HSE06-D3(BJ)//r²SCAN+rVV10 predicts that the reaction [C4H11O3P]* + Ru(tmm)(CO)3 → [C4H11O3P]Ru(tmm)(CO)2* + CO (Ru(tmm)(CO)3 = tricarbonyl(trimethylenemethane)ruthenium) at a full inhibitor layer of butylphosphonic acid (bound by BuPO3H2 + OH* → PC4H10O3* + H2O; 4.5 per nm²) on hydroxylated (-111) surface of monoclinic ZrO2, with 4.5 bridging OH groups per nm² (cell footprint 1.33 nm²) (remark: not checked against measurements; the reference layer relaxed to a lower form; the separated products may be too high) has a reaction energy from the separated reactants to the separated products of 2.01 eV.
rev-vdW-DF2 gives the elementary step HCOOH* + F* → HCOO* + HF* on Ru(0001) (remark: not checked against measurements) an energy change of the surface reaction, each species adsorbed on its own of -0.28 eV.
optB88-vdW//r²SCAN+rVV10 gives the reaction TiBr4 → TiBr3* + Br* on bare Cu(111) surface (cell footprint 0.88 nm²) (remark: not checked against measurements) a reaction energy from the separated reactants to the adsorbed products of -1.38 eV.
r²SCAN+rVV10 gives the reaction Mo(CO)6 → Mo(CO)5* + CO on a-HfO2 with an OH site density of 6.7 sites/nm² (cell footprint 1.19 nm²) (remark: not checked against measurements; one patch of a glass that a learned potential made) a reaction energy from the separated reactants to the adsorbed products of -0.31 eV, a reaction energy from the separated reactants to the separated products of 0.05 eV and an energy cost of desorbing the volatile by-product of 0.36 eV.
optB88-vdW//rev-vdW-DF2 predicts that the reaction Mo(Cp)* + H* → Mo* + CpH* on Si-terminated tetragonal MoSi2(112) (remark: this method puts whole depositions too far uphill) has an energy change of the surface reaction, each species adsorbed on its own of 1.95 eV.
optB88-vdW//rev-vdW-DF2 predicts that the surface step WBr5* + Si* ⟶ WBr4* + SiBr* on tetragonal WSi2(112) terminated by Si (remark: this method puts whole depositions too far uphill; the surface itself rearranges) has an energy change of the surface reaction, each species adsorbed on its own of -0.13 eV.
rev-vdW-DF2//r²SCAN+rVV10 gives the reaction [CH2O]* + Mo(cht)(CO)3 → [CH2O]Mo(cht)(CO)2* + CO (Mo(cht)(CO)3 = tricarbonyl(cycloheptatriene)molybdenum) at a full inhibitor layer of trimethoxy(propyl)silane (bound by Si(nPr)(OMe)3 → SiC5H13O2* + CH2O* + ½ H2; 2.0 per nm²) on bare W(110) surface (cell footprint 1.48 nm²) (remark: not checked against measurements) a reaction energy from the separated reactants to the adsorbed products of 1.30 eV.
r²SCAN+rVV10//rev-vdW-DF2 predicts that the decomposition of adsorbed cyclo[CH2CH2CH2CHCH] to adsorbed cyclo[CH2CH2CHCHCH] and adsorbed H on Si-terminated PtSi(011) (cell axes b < a < c) (remark: not checked against measurements) has an energy change of the surface reaction, each species adsorbed on its own of -0.21 eV.
rev-vdW-DF2//r²SCAN+rVV10 gives the reaction O-H* + AlMe2(OiPr) → O-AlMe(OiPr)* + CH4 (AlMe2(OiPr) = isopropoxodimethylaluminium) on a-SiO2 with an OH site density of 4.1 sites/nm² (cell footprint 1.45 nm²) (remark: not checked against measurements; one patch of a glass that a learned potential made; the gaseous product is hardly bound there; the slab has a lower form) a reaction energy from the separated reactants to the adsorbed products of -2.19 eV.
HSE06-D3(BJ)//r²SCAN+rVV10 with a CCSD(T) cluster correction predicts that the etch step (*N)3Si(NH2) + HF(g) + H2O(g) → (*N)2SiF(NH2) + *NH + H2O(g) (HF breaking the Si-N back bond, with H2O as the proton's relay) on amorphous Si3N4 with 4.3 NH2 and 4.3 NH per nm² (at the Si that starts bonded to N at 1.72, N at 1.75, N at 1.77 and N at 1.77 Å, whose 1.77 Å bond breaks, 1.16 nm² cell) (remark: not checked against measurements; its edge-sharing tetrahedra may be unusually reactive; one patch of a glass that a learned potential made; one site of one small amorphous model; the surface is metastable, as it has a lower form) has a reaction energy from separated reactants to separated products of -1.10 eV, a reaction energy from separated reactants to adsorbed products of -1.49 eV and an energy required to desorb the volatile reaction product of 0.40 eV.
r²SCAN+rVV10 predicts that the reaction O-H* + O-GaMe2* → (O)2GaMe* + CH4 (later ligand exchange; following O-H* + GaMe3 → O-GaMe2* + CH4; the grafted Ga is bonded to one O and one OH of the surface) on OH-terminated β-Ga2O3(010) with 5.8 terminal OH/nm² plus 5.8 bridging OH/nm² (cell cross-section 1.37 nm² parallel to the surface) (remark: not checked against measurements) has a ΔE_rxn (separated products) of -0.16 eV, an overall reaction energy to separated products, best site found of -0.40 eV, a ΔE(ads. products), pre-desorption reaction energy of -0.46 eV and an energy needed to release the adsorbed product into the gas phase of 0.30 eV.
rev-vdW-DF2 on r²SCAN+rVV10 geometries predicts that the reaction Si-H + HCl → Si-Cl + H2 of one molecule with one Si-H bond in hydrogenated amorphous silicon carbonitride (SiCN:H) with 39% H (modelled as Si36N22C28H54) (at one 1.49 Å bond picked for a low transition state, with the attacked Si bonded to 1 H, 1 N and 2 C, and the leaving H to 1 Si) (remark: the same calculation in r2SCAN+rVV10 missed its lab check on reaction energies; the glass is a bond-switching model) has a ΔEr (free gas + empty glass → reacted glass + free gaseous byproduct, < 0 if favorable) of -1.11 eV.
rev-vdW-DF2 predicts that the reaction Ni(Me-amd)2* + H* → Ni(Me-amd)* + HMe-amd* on Ni-terminated δ-Ni2Si(100) (axes b < a < c) (HMe-amd: N,N'-dimethylacetamidine, Me-amd: N,N'-dimethylacetamidinate) (remark: this method puts whole depositions too far uphill) has an energy change of the surface reaction, each species adsorbed on its own of -0.40 eV.
rev-vdW-DF2 predicts that Si3H8* + Cl* → SiH3SiH2SiH2* + HCl* on Si-terminated CoSi2(111) (remark: not checked against measurements; an adsorbed state has a lower form, perhaps behind a barrier; a pose with a barely broken bond is lower) has an energy change of the surface reaction, each species adsorbed on its own of 0.04 eV.
rev-vdW-DF2 predicts that the elementary step Mo(CO)6* + O* → Mo(CO)5* + CO2* on Mo(111) (remark: this method puts whole depositions too far uphill) has an energy change of the surface reaction, each species adsorbed on its own of -0.49 eV.
rev-vdW-DF2 gives the elementary step Ir(CH2CHCH2)(CO)3* + * → Ir(CH2CCH2)(CO)3* + H* on Ir(111) (remark: this method puts whole depositions too far uphill; a bond is so stretched that an adsorbate may be little more than its pieces; a ligand is bound by another atom than usual) an energy change of the surface reaction, each species adsorbed on its own of -0.28 eV.